Calculated properties

Crystal, Space group, System, Method, Remark, Result
GaSe, -, "2D sheet, in the GaTe lattice", DFT (PBEsol), -, me* 0.13 m_e
SrAl₂ZrO₆, Imm2, under an applied pressure of 1.5 GPa, rigid-ion Morse (force field), -, average volume per atom 10 Å^3/atom
Ga₅AsSb₄, R3m, ε_biax = +2% in the (101̄0) plane, PET-MAD-S 1.6 (machine-learned potential), -, average volume per atom 28 Å^3/atom
Ga₄TeSe₂S, P3m1, -, DFT (LDA), -, heat of formation -0.5 eV/atom
Cd₃ZnSe₄, P3m1, +4.5% uniaxial deformation along [112̄0], Stillinger-Weber (force field), -, average volume per atom 27 Å^3/atom
Zr₂WSiO₈, R3m, +0.75% uniaxial deformation along [0001], DFT (PBEsol), -, elastic strain energy 0.272 meV/atom; applied uniaxial stress (σ > 0 for tension) 0.494 GPa
Hg₅Se₂Te₃, I4̄m2, -, DFT (PBE), -, density ρ 7.434 g/cm^3; average nearest-neighbour interatomic distance 2.797 Å; a 4.623 Å; unit-cell parameter c 32.27 Å; average of the 4 shortest interatomic distances from the Hg site 2.820 Å
TiPt2S2Se4, -, "sheet, +1% uniaxial strain along a shortest lattice vector", DFT (r2SCAN), -, in-plane strain perpendicular to the loading direction -0.247 %
ZrPtGe₂, Pmn2₁, -, DFT (PBE), -, average volume per atom 18 Å^3/atom
HfZr₃S₈, P4/mmm, under an applied pressure of 5 GPa, DFT (PBEsol), -, calculated energy band gap 0.0 eV
In6ClBr5, C2/m, -, SevenNet-l3i5 (machine-learned potential), without LO-TO splitting, top zone-centre optical mode 80 1/cm
W₃MoS₄Te₄, Pm, "uniaxially strained by +3% along [010], zero transverse strain", DFT (PBEsol), -, D(E) averaged from about 0.4 eV below to about 0.4 eV above EF 0.321 states/eV per atom
Na₂VOsO₆, R3̄, -, DFT (PBE), doubtful: it includes the strain energy of another functional's geometry, heat of formation -1.7 eV/atom
Ti₂PtPdSi₂, Pmn2₁, -, DFT (r2SCAN), -, longest Ti–neighbour distance in the first coordination sphere 3.368 Å
SnS, -, "2D sheet, +3.2% uniaxial strain along the shortest lattice vector, other dimensions fixed", DFT (PBEsol), "doubtful: the k-points may have missed a band edge, or a crossing of bands", calculated lowest direct bandgap 1.319 eV
Li5V4O8, F-43m, -, SevenNet-l3i5 (machine-learned potential), not the ground state, average volume per atom 9 Å^3/atom
B2 TiOs, -, -, DFT (PBE), doubtful, Fermi-surface average of vF 6.421 10⁵ m/s
MoPAs, Cm, -, DFT (PBEsol), -, heat of formation -0.4 eV/atom
Ge₃Si₇, Imm2, ε_biax = +0.8% in the (001) plane, DFT (PBEsol), doubtful: the gap is so narrow that the bands may be inverted, me* 0.23 m_e
GeSiN2O, Cm, -2.25% biaxial strain in the (100) plane, DFT (PBEsol), -, a 10.19 Å; cell parameter along the b axis 2.916 Å; unit-cell parameter c 4.672 Å; density ρ 3.879 g/cm^3; average nearest-neighbour interatomic distance 1.699 Å; shortest Ge nearest-neighbour distance 1.767 Å
HfSiO4, R-3m, -, HSE06@PBE, -, calculated lowest direct bandgap 6.359 eV
tetragonal SrTiO₃, -, +2% uniaxial deformation along [001], PET-OMat-S (machine-learned potential), -, lowest optical-branch frequency at the BZ center (negative for an imaginary mode) -218.4 1/cm
RuCu₃, Fm3̄m, -, DFT (r2SCAN), -, average volume per atom 12 Å^3/atom
Co₃Ag₃Sn₂, Pmm2, ε_biax = -2% in the (100) plane, DFT (PBE), -, average volume per atom 16 Å^3/atom